Computed values

reaction MoH2Cp2(g) + 10 O2(g) → Mo(s) + 10 CO2(g) + 6 H2(g) by ωB97M(2) with measured sublimation enthalpies (remark: the same calculation in ωB97M-V missed its lab check) -> 298 K reaction enthalpy -42.60 eV